We ran PW91 on Lu3 N4 Ti1 (space group No. 221) (remark: doubtful: it includes the strain energy of another functional's geometry) and found that its mixing enthalpy with respect to Fm-3m LuN and Fm-3m TiN is 102.3 meV atom⁻¹.